Computed values

According to rVV10, ZrMo3Se2Te6 (P3m1, no. 156) has an atomic volume of 26.3 Å³ per atom.

According to r²SCAN, Ir3Pd3Ge2Si (Amm2, no. 38) has an atomic volume of 14.7 Å³ per atom.

According to HSE, MgIr2Sn2 (P-3m1) (+0.75% biaxial strain in the (11-20) plane) has a near-Fermi-level density of states (DOS, window half-width ≈ 0.2 eV) of 0.316 states/eV per atom, a strain-induced change in total energy of 1.744 meV/atom and an average in-plane stress (σxx + σyy)/2 (tensile > 0) of 1.908 GPa.

According to DSH, Al2GaB2P5 (Cm, no. 8) (+4.5% uniaxial strain along [010]) has a theoretical Eg^dir of 1.538 eV.